PBEsol on HSE06 geometries gives the Ag_Zn-Mg_Zn complex in zinc oxide (ZnO) (charge 0, spin 1/2, about C1 symmetry, nucleus: Zn with 4 O at 1.96 to 1.99 Å, 3.06 Å from the atom with the most spin) (remark: the isotropic part lacks core polarization) an isotropic ⁶⁷Zn hyperfine coupling a of -4.66 MHz and an axial ⁶⁷Zn hyperfine coupling b (A∥ = a + 2b) of 0.96 MHz.